Simulation summary

| Compound | Space group | Functional | Computed direct gap Eg^dir [eV] | Computed energy gap including spin-orbit interaction [eV] |
|---|---|---|---|---|
| monoclinic NbO5P | No. 14 | HSE06 hybrid DFT | 4.08 | 4.07 |